Computed values

- Sn2Hf (Cmcm), -2.25% biaxial strain in the (001) plane, other dimensions held: DFT (LDA) DOS near E_F (about ±0.2 eV) 0.361 states/eV per atom
- NiPtMo2 (Pmm2): optPBE-vdW DOS near E_F (about ±0.2 eV) 0.848 states/eV per atom, mean magnitude of the group velocity on the Fermi surface 3.260 10⁵ m/s
- Sc4SbTe4 (C2/m): hybrid DFT (HSE06) DOS near E_F (about ±0.2 eV) 0.274 states/eV per atom
- HfTiMoCu (P4mm), on the lattice of HfTiMoPd: hybrid DFT (HSE06) DOS near E_F (about ±0.2 eV) 0.666 states/eV per atom, mean magnitude of the group velocity on the Fermi surface 4.545 10⁵ m/s
- Cd2SrO3 (Cmmm): PBEsol+SOC DOS near E_F (about ±0.2 eV) 0.146 states/eV per atom
- Ge2SiC (Pmm2), +1.5% biaxial strain in the (001) plane: optPBE-vdW DOS near E_F (about ±0.2 eV) 0.230 states/eV per atom, mean magnitude of the group velocity on the Fermi surface 8.556 10⁵ m/s
- Al4Ir5Mo (P4/mmm): DFT-PBEsol DOS near E_F (about ±0.2 eV) 0.316 states/eV per atom, G_H 135.0 GPa, VRH Young's modulus 345.8 GPa, elastic constant C11 474.5 GPa, elastic constant C12 131.1 GPa, elastic constant C13 211.2 GPa
- InScLa2O (P4/mmm): r2SCAN+rVV10 DOS near E_F (about ±0.2 eV) 0.895 states/eV per atom
- RuW (Cmmm), on the lattice of TaRu: r2SCAN+SOC DOS near E_F (about ±0.2 eV) 0.465 states/eV per atom, mean magnitude of the group velocity on the Fermi surface 4.181 10⁵ m/s
- A15 AuNb3, +0.5% biaxial strain in the (110) plane: DFT (r2SCAN) DOS near E_F (about ±0.2 eV) 1.412 states/eV per atom, strain energy 0.731 meV atom⁻¹, average in-plane stress (σ_xx + σ_yy)/2 (tensile > 0) 1.302 GPa
- Ru3Nb2Ca (P4/mmm): OFR2 DOS near E_F (about ±0.2 eV) 0.446 states/eV per atom
- Al2NiY (Cmcm): HISS (remark: doubtful: the average over energy may be far from the value at the Fermi level itself, and can even change the other way) DOS near E_F (about ±0.2 eV) 0.317 states/eV per atom